DFT results

## LaCu$_{4}$Al(131) slab (Cmmm, No. 65)
r2SCAN meta-GGA results
work function: 3.49 eV

## FeCo$_{2}$ (P4/mmm, No. 123)
r2SCAN meta-GGA results
bulk modulus: 200 GPa

## CoAl$_{2}$(331) slab (Fm$\bar{3}$m, No. 225), no spin
r2SCAN meta-GGA results
work function: 4.43 eV

## In2AuPdRh (Amm2, no. 38)
r²SCAN+rVV10 results
formation energy: -0.41 eV/atom

## Tl$_{2}$S (P6$_{3}$/mmc, No. 194)
r²SCAN+rVV10 results
shear modulus: 8 GPa
Young's modulus: 21 GPa

## Cu$_{3}$AsTe$_{4}$ (Pmn2$_{1}$, No. 31)
r2SCAN meta-GGA results
density: 6.09 g/cm³
energy above competing phases: 18 meV/atom
cohesive energy: 3.01 eV/atom
states at Fermi level: 0.41 per eV per atom

## Zr$_{6}$Al$_{6}$C$_{9}$Sb$_{2}$ (R$\bar{3}$m, No. 166)
r²SCAN+rVV10 results
density: 5.40 g/cm³
energy above competing phases: 31 meV/atom
cohesive energy: 6.44 eV/atom
states at Fermi level: 0.11 per eV per atom

## IrBe$_{2}$Al (F$\bar{4}$3m, No. 216)
r2SCAN meta-GGA results
formation energy: -0.35 eV/atom

## TlAl$_{2}$N$_{2}$ (P3m1, No. 156)
r2SCAN meta-GGA results
bulk modulus: 87 GPa

## C14 Laves phase ScTc$_{2}$ (P6$_{3}$/mmc, No. 194)
r2SCAN meta-GGA results
volume: 16.8 Å³/atom

## MgInAs (P2$_{1}$/m, No. 11)
r2SCAN meta-GGA results
shear modulus: 26 GPa
Young's modulus: 64 GPa

## NaSrBO3 (P21/c)
r2SCAN meta-GGA results
bulk modulus: 80 GPa

## PdGaF$_{7}$ (P2$_{1}$/c, No. 14)
r²SCAN+rVV10 results
computed band gap: 0.79 eV

## Be$_{2}$GaGeSiN$_{5}$ (C222, No. 21)
r2SCAN meta-GGA results
volume: 9.3 Å³/atom

## Ti$_{3}$Re$_{2}$AuHg (P4/mmm, No. 123)
r2SCAN meta-GGA results
shear modulus: 67 GPa
Young's modulus: 178 GPa

## alpha-Hg (R-3m), no spin
r²SCAN+rVV10 results
computed band gap: 0.00 eV
measured: Hg (solid, R-3m): band gap 0 eV (a metal, no gap)